Q: What does r²SCAN give for Sc₂YN₃ (Immm, orthorhombic) (absolute temperature 300 K)?
A: The lattice contribution to the thermal conductivity is 11 W/m·K, the isotope-pure lattice thermal conductivity (LTC) is 11 W/m·K, the lattice thermal conductivity at a grain size of 100 nm is 7.3 W/m·K, the thermal diffusivity of the lattice is 4.2 mm²/s, the heat capacity at constant volume (Cv) is 2.62 MJ/(m³ K) and the heat-capacity-weighted anharmonic linewidth-to-frequency ratio in percent is 2.3.

Task: estimate the r²SCAN+rVV10 and r²SCAN result for anti-Ruddlesden-Popper Sr₄P₂O (I4/mmm, tetragonal).
Answer: position of the strongest Raman peak 86 1/cm, percent area of the most intense Raman band 43, differential Raman cross section per unit volume of the strongest line 190 ×10⁻⁹ per cm per sr, summed Raman efficiency ΣS_i (all peaks) 450 ×10⁻⁹ per cm per sr and mean optical dielectric constant 6.33